{"compound": "molybdenum silicide (MoSi2)", "space_group": "#139", "system": "B randomly substituted for Si, Si-site fraction 18%, overall site fraction 12.2/100", "method": "PBEsol", "typical B–B nearest-neighbor distance [Å]": 2.80, "typical nearest-neighbor distance from B to Mo [Å]": 2.42, "typical nearest-neighbor distance from B to Si [Å]": 2.44, "typical Mo–Mo nearest-neighbor distance [Å]": 3.08, "typical nearest-neighbor distance from Mo to Si [Å]": 2.52, "typical Si–Si nearest-neighbor distance [Å]": 2.56}
{"compound": "CoSi", "space_group": "P213", "system": "randomly placed B atoms on Si sites, 3.1 per 100 lattice sites, or 6% of the Si sites", "method": "PBEsol", "typical B–B nearest-neighbor distance [Å]": 3.59, "typical nearest-neighbor distance from B to Si [Å]": 2.62, "typical nearest-neighbor distance from B to Co [Å]": 2.16, "typical Si–Si nearest-neighbor distance [Å]": 2.69, "typical nearest-neighbor distance from Si to Co [Å]": 2.28, "typical Co–Co nearest-neighbor distance [Å]": 2.67}
{"compound": "hafnium nitride (HfN)", "space_group": "#225", "system": "B randomly substituted for N, N-site fraction 24%, overall site fraction 12.0/100", "method": "PBEsol", "typical B–B nearest-neighbor distance [Å]": 3.24, "typical nearest-neighbor distance from B to N [Å]": 3.20, "typical nearest-neighbor distance from B to Hf [Å]": 2.26, "typical N–N nearest-neighbor distance [Å]": 3.16, "typical nearest-neighbor distance from N to Hf [Å]": 2.25, "typical Hf–Hf nearest-neighbor distance [Å]": 3.19}